Computed values

With detailed balance with unit sticking on r2SCAN+rVV10//rev-vdW-DF2, we obtain for adsorbed atomic I on Al-terminated Ni₂Al₃(101̄1) (remark: the same calculation in rev-vdW-DF2 missed its lab check on binding energies) a log10 of the desorption rate constant in s⁻¹ at 200 °C of -22.5, a log10 of the desorption rate constant in s⁻¹ at 300 °C of -16.1 and a log10 of the desorption rate constant in s⁻¹ at 400 °C of -11.7.
With detailed balance with unit sticking on optB88-vdW//rev-vdW-DF2, we obtain for AlClF₂/RuAl(110) with mixed Al/Ru termination (remark: the same calculation in rev-vdW-DF2 missed its lab check on binding energies; some starts fell apart, so it may be short-lived) a log10 of the desorption rate constant in s⁻¹ at 200 °C of -4.0, a log10 of the desorption rate constant in s⁻¹ at 300 °C of -0.4 and a log10 of the desorption rate constant in s⁻¹ at 400 °C of 2.1.